First-principles data

crystal, space group, case, theory, result
Sn2Cu3Ag2Pd, Pm, -2.4% uniaxial strain along [100], LDA, "density of states within about 0.2 eV of the Fermi level 0.304 states/eV per atom; uniaxial stress, positive in tension -2.470 GPa"
Pt3CoAl4, R3, -, r2SCAN, density of states within about 0.2 eV of the Fermi level 0.562 states/eV per atom